Formula; System; Functional; Remark; O 1s chemical shift in binding energy, referenced to the average of all O sites in the defect-free film [eV]
amorphous InGaZnO4; "O atom (of a hydroxyl; neighbours Zn at 2.04 Å (which has 5 O), Ga at 2.17 Å (6 O), In at 2.32 Å (6 O); H at 0.986 Å; 0.99 Å from the defect) at interstitial H (charge +1; as a hydroxyl; nearest metals Zn at 2.2 Å, In at 2.6 Å, Ga at 2.7 Å, In at 2.8 Å and Ga at 2.9 Å)"; r2SCAN ΔSCF; "a learned potential made the glass; without the cell's charged background, about 0.2 eV higher per unit of positive charge"; 1.20